First-principles data

- MFM capacitor at 0 V (ferroelectric: tetragonal P4mm BaTiO₃ (001), both electrodes: Pt (001)), 17 cation planes, BaO-terminated, fcc Pt strained to the film, abrupt single-domain model, Sr in place of all the outermost cations at the top interface, polarized toward the top interface, planes counted from the interface the polarization points away from: r2SCAN+rVV10 (remark: not checked against measurements) out-of-plane polar off-centering of cations relative to anions in cation plane 13 0.12 Å, out-of-plane polar off-centering of cations relative to anions in cation plane 14 0.14 Å, out-of-plane polar off-centering of cations relative to anions in cation plane 15 0.13 Å, out-of-plane polar off-centering of cations relative to anions in cation plane 16 0.14 Å, out-of-plane polar off-centering of cations relative to anions in cation plane 17 -0.06 Å